Computed values

According to transition-state theory on RPBE//r²SCAN+rVV10, the ligand transfer O* + MoF6 → O-MoF5* + F*, which hands F to a top Mg atom (originally bonded to 5 O) on pristine MgO(100) surface (lateral cell area of 1.41 nm²) (remark: not checked against measurements; a higher saddle may lie on the way; a lower path may exist; the path was followed in a higher electronic state) has a log10 of the rate constant of crossing the barrier in s⁻¹ (from the adsorbed state, 150 °C) of 0.9, a log10 of the rate constant of crossing the barrier in s⁻¹ (from the adsorbed state, 250 °C) of 3.4 and a log10 of the rate constant of crossing the barrier in s⁻¹ (from the adsorbed state, 350 °C) of 5.2.

According to DFT (r2SCAN), a hydroxyl's H at interstitial H (charge +1) in amorphous In-Ga oxide (In:Ga = 1:2) (remark: such values missed their lab check, which had only other elements; a learned potential made the glass; some sites aren't minima in HSE06; some sites include a lasting rearrangement of the glass) has a size of the quadrupole coupling C_Q of ²H (mean over the 10 sites where its O is bonded to 1 In and 1 Ga) of 0.241 MHz and a size of the quadrupole coupling C_Q of ²H (mean over the 4 sites where its O is bonded to 1 In and 2 Ga) of 0.218 MHz.

At the DFT (r2SCAN) level, Cl diffusion along the Σ3(111)[1-10] symmetric tilt GB in fcc Ir (remark: this method missed its lab check) shows an energy of the substitutional Cl above the most stable state of Cl there of 0.63 eV and an energy of the pair of substitutional Cl and a vacancy on Ir sites above the most stable state of Cl there of 0.00 eV.

At the DFT (r2SCAN) level, ordered Pb-for-Si substitution (1 per 16 Si sites) in Si in Fd-3m, no. 227 (Si15Pb (F-43m), uncharged cell) (remark: good to about 1 Å³) shows a volume change per Pb atom (from the pure host) of 15.6 Å³.

According to DFT-PBEsol, randomly distributed Mg_Al substitutional defects in CuAl2 in I4/mcm, no. 140 (6.2 defects per 100 lattice sites, i.e. 9% of the Al sublattice) has a shortest distance from Mg to the nearest Mg of 2.88 Å, a shortest distance from Mg to the nearest Cu of 2.58 Å, a shortest distance from Mg to the nearest Al of 2.83 Å, a shortest distance from Cu to the nearest Cu of 2.38 Å, a shortest distance from Cu to the nearest Al of 2.47 Å and a shortest distance from Al to the nearest Al of 2.68 Å.

At the LAK + Landauer transport level, the Zn-doped Σ7 (321)[-111] symmetric tilt grain boundary of fcc Cu (substituted for Cu, areal solute concentration 4.18 atoms/nm²) (remark: the same calculation in r2SCAN missed its lab check on pure metals' clean boundaries; may not be converged) shows a specific resistance added to the clean boundary's of -0.023 fΩ m², a specific resistance of 0.139 fΩ m², a mean electron reflection probability of 13.7 % and a Landauer conductance per area of 0.9855 ×10¹⁵ S/m².

At the r²SCAN on r²SCAN+rVV10 geometries level, a vacancy of O at the 180° domain wall on (010) in polar orthorhombic (Pca21) HfO2 (with the tetragonal pattern kept and the polar layers in register, at +1% biaxial strain across the polar axis, charge +2, defect at (0.25, 0.75, 0.25) of the non-polar parent's cell, 3-fold O site, one defect per 53 Å² of wall, wall moving with oxygen staying in its cation tetrahedron) (remark: not checked against measurements; the wall slides freely from some places; uncorrected for its images' field, which can attract the wall) shows a highest overall climb for the wall to pass the defect (easier direction) of 0.843 eV and a highest overall climb for the wall to pass the defect (harder direction) of 0.864 eV.

At the DFT (r2SCAN) level, 4H-SiC:Ti (P63mc, 1.56% of Si sites, [Ti] = 7.6×10²⁰ cm⁻³) (uncharged dopants in a regular array, each on a quasi-cubic site next to 4 carbon atoms, r2SCAN lattice as before doping, 3m symmetry at the dopant, SOC ignored) (remark: not checked against measurements; another form is close in energy, and other methods may prefer it) shows a calculated gap between the doped cell's filled and empty bands (at the sampled k-points) of 2.569 eV.

At the TASK level, O vacancy with 2 added H atoms near the amorphous ZrO2/amorphous SiO2 interface (z = 0.3 Å into amorphous ZrO2, with z = 0 at interface 1) (remark: one site in one model; the glass itself may hold the carrier; the same calculation in HSE06 missed its lab check) shows a transition level above valence band of amorphous ZrO2 (0/-2) of 4.11 eV.

According to PBEsol on HSE06 geometries, an O vacancy (charge +2; 3.7 Å into the amorphous Al2O3 from the interface; nearest its centre are Al at 1.7 Å, O at 2.0 Å and O at 2.0 Å) in a stack of all-amorphous Al2O3-on-SiO2 stack (remark: atoms' shifts narrowly missed their lab check; one small model of the interface; includes a wider rearrangement of the stack) has an initial-state Al 2p binding-energy shift caused by the defect (one atom 1.7 Å from the defect's centre) of 0.89 eV, an initial-state O 1s binding-energy shift caused by the defect (one atom 2.0 Å from the defect's centre, the lower in value of 2 sorts there) of 1.30 eV, an initial-state O 1s binding-energy shift caused by the defect (one atom 2.0 Å from the defect's centre, the higher in value of 2 sorts there) of 1.49 eV, an initial-state Al 2p binding-energy shift caused by the defect (one atom 2.3 Å from the defect's centre) of 1.30 eV, an initial-state O 1s binding-energy shift caused by the defect (one atom 2.4 Å from the defect's centre) of 1.01 eV and an initial-state Al 2p binding-energy shift caused by the defect (one atom 2.5 Å from the defect's centre) of 1.74 eV.

According to HISS, a magnesium–hydrogen defect pair (Mg_Hf–H_i) in ordered Hf0.5Zr0.5O2 in Pc, no. 7 (net magnetization 1 μB (q = -2), 0 μB (q = -3)) (remark: one charge is never the lowest (negative U); the pair isn't bound at some charges) has a mass-weighted displacement ΔQ between the charge states (-2/-3) of 5.59 amu^½ Å and a largest displacement of an atom between the charge states (-2/-3) of 0.80 Å.

At the DFT (r2SCAN) level, an O atom (bonded to 2 Ga and 1 Zn; to 2 Ga and 2 Zn without the defect; 1.65 Å from the defect) at an O vacancy (charge +2; the missing O was bonded to 2 Ga and 1 Zn; nearest metals Ga at 1.9 Å, Zn at 2.6 Å, Ga at 2.6 Å, Ga at 3.3 Å and Zn at 3.4 Å) in amorphous In-Ga-Zn-O (In:Ga:Zn = 1:3:2) (remark: not checked against measurements; a learned potential made the glass; without the cell's charged background, about 0.2 eV higher per unit of positive charge; with the core hole its sign may differ) shows an initial-state O 1s binding-energy shift (relative to its element's mean in the defect-free film) of 0.58 eV and an initial-state O 1s binding-energy shift (relative to the same atom without the defect) of -0.05 eV.

According to PBEsol at r²SCAN's lattice, a nitrogen–silicon defect pair (N_O–Si_Al) in rhombohedral LaAlO3 (charge 0, C1 symmetry, local vibrational mode: the only one, mainly a stretch of Si-N) (remark: its lab check passed, but had no case like this) has a harmonic wavenumber of 843 cm-1.

At the HSE06 on r²SCAN+rVV10 geometries level, the non-polar Pbcn phase of HfO2 with 6.25% of the cations replaced by Gd and 1.56% of the O sites vacant for charge compensation (epitaxial constraint: polar phase (001), biaxial strain -2%, orientation of lowest energy for this phase, 1 SQS, Hf30Gd2O63) (remark: not checked against measurements; 4f levels left out) shows a highest filled level relative to the polar Pca21 film's (aligned at the anions) of -0.31 eV and a lowest empty level relative to the polar Pca21 film's (aligned at the anions) of -0.27 eV.

According to r²SCAN+rVV10//rev-vdW-DF2, the SiHCl3* → SiHCl2* + Cl* step on Si-terminated NiSi2(111) at a CO precoverage of 7.8 nm⁻² (simulation cell of 1.15 nm² in the surface plane) (remark: the same calculation in rev-vdW-DF2 missed its lab check on clean surfaces' barriers; the surface itself rearranges; the layer rearranges into a lower form than its reference; the layer has a lower arrangement that the search missed; counts from the reactant's rearranged layer; the top may be too high, as its layer is in a higher form than the reactant's; the layer is metastable; the barrier may be too low, as DFT didn't follow the whole path) has an activation barrier from the adsorbed reactant of 2.07 eV.

At the one-shot HSE06 on r²SCAN+rVV10 orbitals and geometries level, a free-standing (-111) slab of monoclinic (P21/c) HfO2 with 6 cation layers (with 2 H2O taken up on each face, doped with 1 Si for Hf per 44 Å² cell, dopants in the middle layers) (remark: not checked against measurements; sensitive to the arrangement of H; the k-mesh can miss a band edge) shows an ionisation energy (face with the higher vacuum level) of 7.18 eV, an ionisation energy (face with the lower vacuum level) of 7.12 eV, an electron affinity (face with the higher vacuum level) of 1.36 eV, an electron affinity (face with the lower vacuum level) of 1.30 eV and a calculated band gap (counting any surface states) of 5.82 eV.

According to r²SCAN on HSE06 geometries, C on O's site next to Ta on Zr's site in monoclinic ZrO2 in P21/c (charge 0, spin 1/2, on the O site with 4 Zr at a mean 2.21 Å, about C1 symmetry) (remark: this charge is never the stable one) has a net spin on all the C atoms of 0.68 electrons, a net spin on all the O atoms of 0.21 electrons, a net spin on all the Ta atoms of -0.01 electrons and a net spin on all the Zr atoms of 0.12 electrons.

According to r²SCAN+rVV10, the reaction Si-O + H2S → Si-SH + H-O of one molecule with one Si-O bond in Si22C22O33H66 supercell representing low-k OSG (SiCOH) with one terminal methyl per Si (scissile bond of 1.64 Å chosen to give a low-energy transition structure, attacked Si center bearing 3 O and 1 C, departing O 2-fold coordinated by Si with a bond angle of 127°) (remark: this method missed its lab check on reaction energies; the glass is a bond-switching model) has a free energy of reaction (each gas at 1 bar, 25 °C) of 1.12 eV, a free energy of reaction (each gas at 1 bar, 400 °C) of 1.72 eV and a free energy of reaction (each gas at 1 bar, 900 °C) of 2.47 eV.

According to DD-r²SCAN, a titanium vacancy (V_Ti) in rutile (TiO2) (M_tot = 0 μ_B at q = -2, M_tot = 1 μ_B at q = -3, metastable state at q = -3) (remark: one charge is never the lowest (negative U); depends on the cell's size; such values missed their lab check) has a vertical photoionization energy (electron release from charge -3) of 1.34 eV.

At the PBE0-D3(BJ)/SMD//B3LYP-D4 level, the aqueous cleavage of the Si-N bond of SiF3-NHSiH3 (a cluster model of silicon nitride) by water (2 further explicit waters, in pure water, associative path) (remark: this method missed its lab check) shows a Gibbs energy of the reactant complex relative to the separated reactants (25 °C) of 18.2 kJ/mol, a Gibbs energy of the first transition state relative to the separated reactants (Si-O forms, 25 °C) of 24.7 kJ/mol, a Gibbs energy of the first intermediate relative to the separated reactants (adduct, 25 °C) of 7.8 kJ/mol, a Gibbs energy of the second transition state relative to the separated reactants (Si-O forms, 25 °C) of 48.9 kJ/mol, a Gibbs energy of the second intermediate relative to the separated reactants (adduct, 25 °C) of 47.4 kJ/mol and a Gibbs energy of the third transition state relative to the separated reactants (Si-O breaks and H transfer, 25 °C) of 47.7 kJ/mol.

According to DFT (r2SCAN), Ti replacing Sc at the coincidence interface of Al3Sc(111) with O-terminated α-quartz SiO2(0001) (site of lowest segregation energy, one solute atom per 0.87 nm², near-coincidence match of 3:4 surface cells, in-plane rotation 30°, misfit accommodated by straining SiO2 1.7% and 1.7%) (remark: an idealized interface, with no sites tried inside the SiO2; the partner has distorted; a lower structure may exist) has a shortest Ti-Al distance from the solute of 2.63 Å, a Hirshfeld magnetic moment of the Ti solute of 0.00 μB and a Voronoi volume of the Ti solute of 16.3 Å³.

At the DD-PBE0 on HSE06 geometries level, a lithium–vacancy defect pair (Li_Ga–V_O) in β-Ga2O3 (charge +1, spin 1/2, on the Ga site with 4 O at a mean 1.84 Å and the O site with 3 Ga at a mean 1.91 Å, about C1 symmetry, nucleus: O with 1 Li at 1.87 Å and 2 Ga at 1.89 to 2.03 Å, with the most spin) shows an isotropic ¹⁷O hyperfine coupling a of -57.6 MHz, an axial ¹⁷O hyperfine coupling b (A∥ = a + 2b) of -128 MHz, a quadrupole coupling eQVzz/h of ¹⁷O of -12.7 MHz and a net spin on the atom (in its Voronoi cell) of 0.835 electrons.

According to r²SCAN on HSE06 geometries, a fluorine–fluorine defect pair (F_O–F_O) in alpha-quartz GeO2 in P3_121, no. 152 (charge -1, spin 1/2, about C1 symmetry, nucleus: F with 1 Ge at 1.83 Å, part of the defect, 1.83 Å from the atom with the most spin) (remark: this charge is never the stable one; in a test radical the isotropic part was over 25% off the all-electron value) has an isotropic ¹⁹F hyperfine coupling a of -42.9 MHz and an axial ¹⁹F hyperfine coupling b (A∥ = a + 2b) of 23.8 MHz.

According to r²SCAN+rVV10, the band of the Hf-Cl stretch of Cl bonded to Ge and Hf (one mode per cell) at the reacting site after the step HfCl4 → HfCl3* + Cl* on unpassivated Ge(100) reconstructed into asymmetric dimers with p(2×2) periodicity (lateral cell size 1.3 nm²) (remark: not checked against measurements; the product may have lower forms) has an infrared intensity (per cell, field normal to the surface) of 0.6 km/mol.

According to DFT (r2SCAN), a Ga atom (bonded to 4 O; 3.21 Å from the defect) at an O vacancy (charge +2; the missing O was bonded to 2 In and 1 Ga; nearest metals In at 2.3 Å, In at 2.3 Å, Ga at 3.2 Å, Ga at 3.3 Å and Ga at 3.3 Å) in amorphous In-Ga-Zn-O (In:Ga:Zn = 1:1:2) (remark: not checked against measurements; a learned potential made the glass; includes a lasting rearrangement of the glass; without the cell's charged background, about 0.2 eV higher per unit of positive charge; with the core hole its sign may differ) has an initial-state Ga 1s binding-energy shift (relative to its element's mean in the defect-free film) of 0.29 eV and an initial-state Ga 1s binding-energy shift (relative to the same atom without the defect) of 0.30 eV.

According to transition-state theory on r²SCAN+rVV10, the reaction PH2C(CH3)3(g) → PHC(CH3)3* + H* (dissociative adsorption; PHC(CH3)3 goes to the Ga atom and H to the P atom) at the two atoms of one dimer (bare Ga and bare P) on clean GaP(001)-2×4 with heterodimers (periodic cell with a 2.36 nm² cross section) (remark: this method missed its lab check on barriers) has a log10 of the rate constant of crossing the barrier in s⁻¹ (from the adsorbed state, 400 °C) of 5.6, a log10 of the rate constant of crossing the barrier in s⁻¹ (from the adsorbed state, 550 °C) of 6.9 and a log10 of the rate constant of crossing the barrier in s⁻¹ (from the adsorbed state, 700 °C) of 7.9.

According to ωB97M-V//ωB97X-D3(BJ), the gas-phase dissociation NbF4(NHtBu)⁺ → NbF4 + NHtBu⁺ (rearranged) (remark: not checked against measurements; the ion is at best metastable) has a dissociation energy at 0 K of -0.83 eV.

According to DFT (r2SCAN), an O atom (bonded to 1 In and 2 Ga; 3.75 Å from the defect) at an O vacancy holding one H (charge +1; as H on metal; the missing O was bonded to 1 In and 2 Ga; nearest metals Ga at 1.6 Å, Ga at 2.0 Å, In at 2.5 Å, Ga at 3.3 Å and Ga at 3.6 Å) in a-InGaO (In:Ga = 1:5) (remark: such values missed their lab check; a learned potential made the glass) has a quadrupole coupling C_Q of ¹⁷O of 5.67 MHz and a field-gradient asymmetry η of 0.28.

According to DFT (r2SCAN), the 15 O atoms (those within 4 Å of the defect) at an O vacancy holding one H (charge -1; as H on metal; the missing O was bonded to 1 Ga and 3 Zn; nearest metals Zn at 1.7 Å, Ga at 1.7 Å, Zn at 1.8 Å, Zn at 2.1 Å and Zn at 3.7 Å) in a-GaZnO (Ga:Zn = 1:1) (remark: not checked against measurements; a learned potential made the glass; it may ionize in a larger cell; metals trap two of the electrons; without the cell's charged background, about 0.2 eV higher per unit of positive charge) has a mean initial-state O 1s binding-energy shift (relative to the same atoms without the defect) of -0.16 eV.

At the hybrid DFT (HSE06) level, an O atom (bonded to 3 Al at 1.79 to 1.96 Å; 4.8 Å from the defect's centre; 4.0 Å into the amorphous Al2O3 from the interface at the C face (000-1) of 4H-SiC) at an O vacancy (charge -2; 1.8 Å into the amorphous Al2O3 from the interface at the C face (000-1) of 4H-SiC) in a stack of heterostructure of Al2O3 on 4H-SiC with (0001) substrate orientation (remark: one small model of the interface) shows an intrinsic-atomic-orbital (IAO) charge of O (ground state) of -0.88 e.

At the TASK level, N_O accompanied by added H near the interface of an a-SiO2 layer on a-InGaZnO4 (model #2) (z = 1.8 Å into amorphous SiO2, with z = 0 at interface 1) (remark: one site in one model; one charge is only metastable; the passivant doesn't stay bonded at the defect; includes a wider rearrangement of the stack; an unsure charge correction; the same calculation in HSE06 missed its lab check) shows a transition level above valence band of amorphous InGaZnO4 (+4/0) of -0.18 eV.

At the HSE06-D3(BJ)//r²SCAN+rVV10 level, the reaction PH3(g) → PH2* + H* (dissociative adsorption) at the two atoms of one dimer (bare As and bare As) on clean AlAs(001) in its c(4×4)-β reconstruction (middle dimer of its block, 1.28 nm² cell) (remark: not checked against measurements; other bonds change too) shows a reaction energy (from the separated reactants to the product) of 0.96 eV.